Computed values

Q: What does r2SCAN give for Pd3Cu5 [Cmmm]?
A: The volume is 13 Å3/atom.

Task: estimate the r2SCAN result for Ho3Mn3Ga2Si [P-62m].
Answer: maximum atomic-sphere spin moment excluding 4f moments 3.85 μ_B

Q: What does r2SCAN shifted to the HSE06 gap give for Rb3YF6 [I4/mmm]?
A: The lowest photon energy with direct absorption coefficient α_dir ≥ 1 μm⁻¹ is 7.52 eV, the calculated E_onset − Eg is 0.52 eV, the lowest photon energy with direct absorption coefficient α_dir ≥ 10 μm⁻¹ is 8.96 eV, the direct-transition absorption coefficient α(589 nm) is 0.00 per μm and the ideal solar cell efficiency for a 0.5 μm thick absorber with direct absorption only is 0.0 %.

Q: What does HSE06 give for RhSnRuO6 [P42nm]?
A: The calculated minimum vertical gap between the valence and conduction bands is 1.30 eV.

Task: estimate the r2SCAN result for FrTlF3 [Fm-3m].
Answer: ΔE(VB1–VB2) 1.81 eV

Q: What does HSE06 give for CaFe2Sb2(PO4)6 [R-3]?
A: The calculated energy band gap is 4.4 eV.

Q: What does r2SCAN+rVV10 shifted to the HSE06 gap give for CsK2AuO [P4/mmm]?
A: The static refractive index n(0) is 2.03, the electronic part of the relative permittivity (εel) is 4.14, the n(589 nm) is 2.04, the optical birefringence (λ → ∞) is 0.033, the birefringence at a wavelength of 589 nm is 0.161 and the lowest photon energy with direct absorption coefficient α_dir ≥ 1 μm⁻¹ is 1.19 eV.

Task: estimate the r2SCAN result for Ti12PtAl3 [P4/mmm].
Answer: total magnetic moment per atom 0.0 μB per atom

Q: What does r2SCAN give for Fe2NiAl3 [Pmmm]?
A: The elastic stiffness constant C44 is 138 GPa, the elastic stiffness constant C55 is 118 GPa and the elastic stiffness constant C66 is 99.7 GPa.

Task: estimate the r2SCAN result for Mg2ZnTeO6 [R3].
Answer: minimum Te–O interatomic distance 1.91 angstrom, minimum Zn–O interatomic distance 1.99 angstrom and minimum Mg–O interatomic distance 2.03 angstrom

Task: estimate the r2SCAN result for LaYRu2Zn [Imm2].
Answer: per-atom electron population of the occupied Ru(4d) states 7.5, Ru 4d-band center vs. EF (occupied states) -1.85 eV, per-atom electron population of the occupied Zn(3d) states 9.9 and Zn 3d-band center vs. EF (occupied states) -7.17 eV

Task: estimate the r2SCAN result for Y3PdO [Cmcm].
Answer: spectral extent of optical hyperbolicity 0.00 eV and mean interband ε″ (800–2500 nm) 27